With PBEsol, we obtain for PtPbS in Pca2_1, No. 29 a mean atomic volume of 20 A^3/atom. With PET-MAD-S 1.6 (machine-learned potential), we obtain for Ga2BNSb2 in Imm2, No. 44 (remark: doubtful: the cell is unstable against strain in DFT) a B0 of 73 GPa. Calculations on Ba4Mg2PtAuSn4 in Imm2, No. 44 with PBEsol (remark: without LO-TO splitting) yield a highest optical phonon frequency at Γ of 275 cm-1. Calculations on In2ZnZrN4 in Pm, No. 6 with MACE-MPA-0 (machine-learned potential) yield a B0 of 115 GPa. With MS-B86bl, we obtain for Ag2Au3Zn in P4/mmm, No. 123 an enthalpy of formation of -0.1 eV/atom. Calculations on Sr3SSe2 in P-3m1 (-0.5% uniaxial strain along [1-100]) with HISS yield a mean atomic volume of 29 A^3/atom. Calculations on TaSi4C5 in P3m1, No. 156 with r2SCAN+SOC yield a density of states N(E) averaged over approximately EF ± 0.2 eV of 0.251 states/eV per atom. Calculations on ordered Mg0.5Zn0.5O in P-6m2, No. 187 (under 8 GPa) with PBEsol+D3(BJ) yield a mean atomic volume of 10 A^3/atom. With AM05, we obtain for ZrVBi in I4/mmm, No. 139 (remark: doubtful: it includes the strain energy of another functional's geometry) an enthalpy of formation of -0.1 eV/atom. Calculations on CaScTiPt2 in I-4m2, No. 119 with HSE06 yield a density of states N(E) averaged over approximately EF ± 0.2 eV of 0.700 states/eV per atom, a shear modulus (VRH average) of 26.98 GPa, a VRH-averaged elastic modulus E of 74.64 GPa, a stiffness matrix element C11 of 127.2 GPa, a stiffness matrix element C12 of 100.4 GPa and a stiffness matrix element C13 of 89.37 GPa. Calculations on BaAuZn2Sn in I4mm, No. 107 with AM05 yield a mean atomic volume of 23 A^3/atom. With HSE06, we obtain for Nb2Mn in I4/mcm, No. 140 a B0 of 125 GPa. Calculations on ordered GaAs0.5Sb0.5 in P3m1, No. 156 (uniaxial [11-20] strain of -1.2%) with r2SCAN yield a mean atomic volume of 26 A^3/atom. With r2SCAN, we obtain for Pb2Sn3HgTe6 in Cm, No. 8 a Te-site bond length averaged over the 6 nearest neighbours of 3.191 Å. Calculations on Ti2NbAl3 in P-6m2, No. 187 with MACE-MPA-0 (machine-learned potential) yield a mean atomic volume of 17 A^3/atom. With r2SCAN+D3(BJ), we obtain for trigonal BaSi2 in P-3m1 a density of states N(E) averaged over approximately EF ± 0.4 eV of 0.299 states/eV per atom. Calculations on MgLi2SiSSe3 in Cm with r2SCAN yield a computed minimum direct energy gap of 3.003 eV. Calculations on ordered K0.5Na0.5AgC2N2 in P2/m, No. 10 with PBE0 yield a computed Eg of 5.3 eV. With HSE06, we obtain for YNi4Ge in Cmmm a minimum optical phonon frequency ω_min at the Γ point (imaginary modes negative) of 97.68 cm-1. With r2SCAN, we obtain for Hf3TaIn8 in I4/mmm, No. 139 an enthalpy of formation of -0.1 eV/atom. Calculations on MgCdHg2S4 in Pm with r2SCAN+D3(BJ)-ATM yield a hole conductivity effective mass (directional harmonic mean) of 0.380 m_e, a frequency of the highest optical mode at Γ in the computed cell of 344.2 cm-1 and a formation energy referenced to the Pmc21 phases of MgHgS2 and CdHgS2 of 2.078 meV atom⁻¹. Calculations on ordered Al0.25In0.75S2 in Cm, No. 8 with rVV10 yield an electron effective mass of 0.21 m_e. With r2SCAN, we obtain for LaIn2O4I in P4/mmm, No. 123 (remark: without LO-TO splitting) a highest optical phonon frequency at Γ of 518 cm-1. Calculations on ordered Hf0.5Zr0.5Se1.5Te0.5 in P3m1, No. 156 (uniaxial [1-100] strain of -1.5%) with HSE06+D3(BJ) yield a computed Eg of 0.0 eV.